Calculated properties

Calculations on MoGeSi (Cmcm) with r2SCAN yield an average DOS within approximately ±0.4 eV of the Fermi level of 0.148 states/eV per atom.
With PBE, we obtain for the neutral v(B) defect in AlB2-type CrB2 (24-atom cell) an average DOS within approximately ±0.4 eV of the Fermi level of 0.594 states/eV per atom, a net spin magnetization integrated over the cell of 0.004 μ_B and a maximum local spin moment of 0.953 μ_B.
With PBE, we obtain for the neutral Li(Sn) defect (next to 13 Li and 1 Sn) in Li7Sn2 intermetallic (Cmmm) (36-atom cell) an average DOS within approximately ±0.4 eV of the Fermi level of 0.229 states/eV per atom.
Calculations on CSi2 (P3m1) with r2SCAN yield an average DOS within approximately ±0.4 eV of the Fermi level of 0.196 states/eV per atom.
With PBE, we obtain for AlB2-type ZrB2 an average DOS within approximately ±0.4 eV of the Fermi level of 0.098 states/eV per atom, an intraband plasma frequency ωp (isotropic average) of 4.381 eV, a basal-plane Drude plasma energy ħω_p of 4.454 eV, a free-carrier plasma energy in the c direction of 4.233 eV, a ⟨ρλ⟩ (orientational average) of 23.16 10⁻¹⁶ Ω m² and a (ρλ)_ab of 22.33 10⁻¹⁶ Ω m².
With r2SCAN, we obtain for TiTa2VO8 (titanium tantalum vanadium oxide) (P2/m) an average DOS within approximately ±0.4 eV of the Fermi level of 0.352 states/eV per atom, a degree of spin polarisation around EF of 69.99 % and a maximum local spin moment of 1.990 μ_B.
Calculations on an orthorhombic NiGe(010) slab (7.0 Å film) with LDA yield an average DOS within approximately ±0.4 eV of the Fermi level of 0.550 states/eV per atom.
Calculations on the neutral v(Zr) defect in ZrHfCN (R3m) (28-atom cell) with rSCAN yield an average DOS within approximately ±0.4 eV of the Fermi level of 0.163 states/eV per atom.